Simulation summary

According to PW91, HfCu [Pm-3m] has a N(E) within ~0.2 eV of EF of 1.509 states/eV per atom and an average Fermi velocity of 2.491 10⁵ m/s.
At the DFT-PBEsol level, the (11-20) surface of W2GeSi [P-6m2] (9.4 Å film) shows a N(E) within ~0.2 eV of EF of 0.549 states/eV per atom.